Ba3Cu2O5, (010) film, about 8 Å thick (on the ordered crystal's own axes) | SOGGA | work function φ 3.21 eV
TiMo8(0 1 0) surface (C2/m), 8.8 Å film | r2SCAN | work function φ 4.53 eV
Ir2In3(0001) surface (P-3m1), 5.5 Å film | LDA (remark: doubtful) | work function φ 4.69 eV
Nb2Co7 (C2/m), (001) surface, 17.5 Å film | HSE06 (remark: doubtful: the cells may be in different spin or electronic states, so their differences needn't come from the stated change) | work function φ 4.67 eV
In3AsSb2(1 0 0) surface (C2/m), 9.1 Å film | PBEsol | work function φ 4.32 eV
Y2Pt2Bi(1 0 0) surface (P4/mbm), 7.9 Å film | HSE03+SOC | work function φ 3.41 eV
MgHfNiZn(1 1 0) surface (F-43m), 8.9 Å film | HISS+SOC | work function φ 4.10 eV
HfNiGa(10-10) surface (P-62m), 17.6 Å film | SG4 | work function φ 3.94 eV
V3Mo(0 1 0) surface (Cmcm), 8.4 Å film | EV93 | work function φ 4.15 eV
V2MoAu, (100) thin film, about 9 Å thick (on the ordered crystal's own axes) | HISS (remark: doubtful: the cells may be in different spin or electronic states, so their differences needn't come from the stated change) | work function φ 3.88 eV
ScFe4As2(1 0 0) surface (P42/mnm), 3.5 Å film | PBEsol | work function φ 4.38 eV
Mg8LaSb6(11-20) surface (R-3), 8.1 Å film | r2SCAN | work function φ 4.08 eV
TiPd4(1 1 0) surface (I4/m), 8.7 Å film | r²SCAN+SOC | work function φ 4.38 eV
LaRhSi2(1 0 0) surface (P21/m), 8.8 Å film | HSE06 | work function φ 2.78 eV
YbFe2Ge2 (I4/mmm), (100) surface, 3.9 Å film | r2SCAN | work function φ 4.30 eV
Ni6GeTe2 (I4mm), (100) surface, 7.4 Å film | HSEsol | work function φ 4.71 eV
ordered Hf0.5Zr2.5Ru2(1 1 0) surface (P4/mmm), 4.6 Å film | HSE06 | work function φ 3.84 eV
Ti5Si(1 0 0) surface (Cmmm), 7.8 Å film | HISS | work function φ 3.77 eV
Ca2ZnGa6(1 1 0) surface (C2/m), 15.1 Å film | HSE06 | work function φ 3.28 eV
Ag4Zn5Al(1 1 0) surface (P4/mmm), 7.9 Å film | BEEF-vdW | work function φ 4.49 eV
Pd3In(1 0 0) surface (Pmmn), 9.2 Å film | r2SCAN | work function φ 4.79 eV
Sr2AgZn(1 1 0) surface (P4/mmm), 8.2 Å film | LDA | work function φ 2.02 eV
Pt2B, (010) film, about 8 Å thick, with Au for the outermost Pt | HSE06 | work function φ 4.66 eV
Sc2As(0 0 1) surface (P4/nmm), 7.4 Å film | r2SCAN | work function φ 2.38 eV